Calculated properties

The reaction Ge-H* + BuSH → Ge-SBu* + H2 (BuSH = butanethiol) on H-terminated Si0.5Ge0.5(100)-(2×1) (one H per dimer atom) (A = 1.22 nm² per cell) was studied in optB88-vdW//r²SCAN+rVV10 (remark: r2SCAN+rVV10 missed its lab check on barriers; one random arrangement of the alloy), where its barrier height measured from the adsorbed state equals 1.48 eV and its transition-state level, with the zero of energy at the separated reactants equals 0.97 eV.